Computed values

[r²SCAN, quasi-harmonic to first order] magnesium zirconium nitride MgZrN2 in I4_1/amd: mean linear thermal expansion coefficient at 300 K from r2SCAN = 9.6 ppm/K, r²SCAN mean coefficient of linear thermal expansion (CLTE) between 300 and 1000 K = 11.0 ppm/K, mode-averaged Grüneisen parameter at 300 K calculated with the r²SCAN functional = 1.96, thermal pressure coefficient αK_T at 300 K calculated with r²SCAN = 5.42 MPa/K